Simulation summary

crystal & space group & case & functional & remark & result \\
\hline
BrNbO$_2$ & #62 & - & r2SCAN+rVV10 & - & mass density 4.91 g/cm3; energy relative to competing phases -11 meV atom⁻¹; cohesive energy per atom 5.86 eV per atom \\
LiNa$_3$NiO$_{12}$Sn$_4$ & #10 & - & DFT-r2SCAN & - & elastic shear modulus 38 GPa; Young's modulus E 96 GPa \\
MgZrN$_2$ (magnesium zirconium nitride) & #160 & - & DFT-r2SCAN & - & formation enthalpy -1.52 eV per atom \\
Ni8OSe15 & P1 & - & DFT-r2SCAN & - & formation enthalpy -0.32 eV per atom \\
La2O(O2)2 & C2/c & - & DFT-r2SCAN & - & formation enthalpy -2.59 eV per atom \\
FI$_{13}$Nb$_6$ (021) & #9 & - & r2SCAN+rVV10 & may be polar & surface energy σ 0.20 J/m^2 \\
GeH$_6$C$_2$P$_2$O$_6$ & #173 & - & r2SCAN+rVV10 & - & V/N 11.2 Å^3/atom \\
MoTeF10 & P21 & - & G0W0 from r2SCAN (with r2SCAN's spin-orbit coupling added) & - & smallest direct bandgap in single-shot GW (G₀W₀) with spin–orbit effects 5.85 eV; calculated difference between the direct and fundamental band gaps (G0W0+SOC) 0.02 eV \\
Zr-Ni-Bi compound Zr$_3$NiBi$_7$ & #62 & - & DFT-r2SCAN & - & formation enthalpy -0.27 eV per atom \\
AgAl$_2$As$_2$InS$_2$ & #115 & - & r2SCAN+rVV10 & - & mass density 4.41 g/cm3; energy relative to competing phases 91 meV atom⁻¹; cohesive energy per atom 3.82 eV per atom \\
Ba2AgReO6 & I4/m & - & DFT-HSE06 & - & calculated bandgap 2.51 eV \\
Mg$_2$Ga$_2$Al$_4$O$_{11}$ (magnesium gallium aluminum oxide) & #12 & - & DFT-r2SCAN & - & magnetization M 0.00 μB/atom \\
Ca2MgTeO6 & P21/c & - & DFT-HSE06 & - & V/N 11.7 Å^3/atom \\
KMnSe$_2$ (potassium manganese selenide) & #119 & (211) facet & DFT-r2SCAN & - & surface energy σ 0.33 J/m^2 \\
TiW2O5(PO4)2 & P21 & element: O & r2SCAN+U & - & surface V_O formation energy 2.82 eV \\
Ba$_7$O$_{16}$Pb & #139 & - & DFT-HSE06 & - & calculated bandgap 3.97 eV \\